First-principles data

r2SCAN+rVV10 gives monoclinic URaBr6 (Cc) a valence band edge splitting ΔEv between spin channels of 1.34 eV and an energy separation between the spin-up and spin-down conduction band minima of 0.91 eV.

r2SCAN+rVV10 gives rhombohedral CeRbS2 (R-3m) a valence band edge splitting ΔEv between spin channels of 2.07 eV and an energy separation between the spin-up and spin-down conduction band minima of 0.16 eV.

r2SCAN+rVV10 predicts that triclinic C22H19CuN3O5S (P1) has a valence band edge splitting ΔEv between spin channels of 0.15 eV and an energy separation between the spin-up and spin-down conduction band minima of 0.31 eV.

r2SCAN+rVV10 gives rhombohedral Gd6BCl12 (R-3) a valence band edge splitting ΔEv between spin channels of 1.14 eV and an energy separation between the spin-up and spin-down conduction band minima of 0.38 eV.

r2SCAN+rVV10 predicts that SrEuI2F2 (P4mm) has a valence band edge splitting ΔEv between spin channels of 3.14 eV and an energy separation between the spin-up and spin-down conduction band minima of 0.27 eV.

r2SCAN meta-GGA predicts that cubic Bi5Gd3O12 (I-43m) has a valence band edge splitting ΔEv between spin channels of 0.04 eV and an energy separation between the spin-up and spin-down conduction band minima of 0.01 eV.

r2SCAN+U predicts that Fr3WF7 (P4/mbm) has a valence band edge splitting ΔEv between spin channels of 1.49 eV and an energy separation between the spin-up and spin-down conduction band minima of 0.96 eV.

r2SCAN+rVV10 gives rhombohedral FeY7I12 (R-3) a valence band edge splitting ΔEv between spin channels of 0.19 eV and an energy separation between the spin-up and spin-down conduction band minima of 0.05 eV.

r2SCAN+rVV10 gives monoclinic Cs4N2Br3 (C2/c) a valence band edge splitting ΔEv between spin channels of 3.92 eV and an energy separation between the spin-up and spin-down conduction band minima of 0.04 eV.

r2SCAN+U gives TlIn2NpI6 (R3) a valence band edge splitting ΔEv between spin channels of 0.09 eV and an energy separation between the spin-up and spin-down conduction band minima of 0.68 eV.

r2SCAN+U gives rhombohedral CrKF6 (R-3) a valence band edge splitting ΔEv between spin channels of 1.36 eV and an energy separation between the spin-up and spin-down conduction band minima of 0.91 eV.

r2SCAN+U predicts that monoclinic Am2GaMnO6 (P2_1/c) has a valence band edge splitting ΔEv between spin channels of 0.65 eV and an energy separation between the spin-up and spin-down conduction band minima of 0.25 eV.

r2SCAN+rVV10 gives trigonal Pu3TeCl7 (P3m1) a valence band edge splitting ΔEv between spin channels of 0.94 eV and an energy separation between the spin-up and spin-down conduction band minima of 1.64 eV.

r2SCAN+U predicts that monoclinic NpNa2K2O4 (C2/m) has a valence band edge splitting ΔEv between spin channels of 1.73 eV and an energy separation between the spin-up and spin-down conduction band minima of 0.03 eV.

r2SCAN+U predicts that triclinic Ni2CrV3P6O24 (P1) has a valence band edge splitting ΔEv between spin channels of 1.76 eV and an energy separation between the spin-up and spin-down conduction band minima of 0.98 eV.

r2SCAN+U gives tetragonal UCs2Br2Cl4 (I4/mmm) a valence band edge splitting ΔEv between spin channels of 1.03 eV and an energy separation between the spin-up and spin-down conduction band minima of 0.96 eV.